Task: estimate the DFT-r2SCAN result for BaMgZnGa2 (I-4m2, no. 119) (+2% uniaxial deformation along [110], cell otherwise fixed).
Answer: mean nearest-neighbor separation 2.856 angstrom, shortest Ga–neighbor distance in the first coordination shell 2.629 angstrom and first-shell Ga bond distance (max.) 2.764 angstrom

Q: What does HSE06+D3 give for NaInP2Se3S3 (P1, no. 1) (keeping the NaAlP2Se3S3 lattice)?
A: The mean nearest-neighbor separation is 2.196 angstrom and the average nearest-neighbor distance at the 6-coordinate In site is 2.684 angstrom.